Computed values

- CoCuPt₄Ru₂ [P4/mmm], (001) in-plane biaxial strain of -1%: hybrid DFT (HSE06) net magnetization 1.0 Bohr magnetons per atom